First-principles data

Formula & Symmetry & Case & Method & Remark & Conduction-band effective mass [m₀] \\
\hline
Sr$_{2}$BiSbO$_{6}$ & R-3 & - & r2SCAN & - & 0.47 \\
CO2-III & Cmce & -2.4% uniaxial strain along [100] & PBEsol+D3 & doubtful: the differences between the cells may be largely numerical noise or rounding & 1.61 \\